First-principles data

## AlO4V (P-1, no. 2)
r2SCAN+U results
r2SCAN+U phonon thermal conductivity in the a direction at 300 K from Boltzmann transport theory: 8.54 W/(m·K)
b-axis κ_L at 300 K from the phonon BTE with r2SCAN+U: 8.11 W/(m·K)
r²SCAN+U Boltzmann transport lattice thermal conductivity κ_lat along [001] at 300 K: 6.99 W/(m·K)
r2SCAN+U Boltzmann-transport lattice thermal conductivity κ_l along the highest-κ direction at 300 K: 9.11 W/(m·K)
phonon mean free path at 50% cumulative lattice thermal conductivity at 300 K (BTE, r2SCAN+U): 70.0 nm
average κ_L at 300 K without isotope scattering (r2SCAN+U, phonon BTE): 7.97 W/(m·K)

## Ca4O20Si4SnTi3 (P-1, no. 2), temperature: 300
Boltzmann equation in PBEsol results
average lattice thermal conductivity at 300 K from the Boltzmann transport equation (PBEsol): 2.14 W/(m·K)
lattice thermal conductivity along the least conductive direction at 300 K (BTE, PBEsol): 1.87 W/(m·K)
ratio of κ_ph in the most conductive direction to that in the least conductive (300 K, Boltzmann equation, PBEsol): 1.23
PBEsol-BTE average phonon linewidth normalized by frequency at 300 K: 4.90 %
relative contribution of phonon coherences to the lattice thermal conductivity at 300 K (BTE, PBEsol): 40.00 %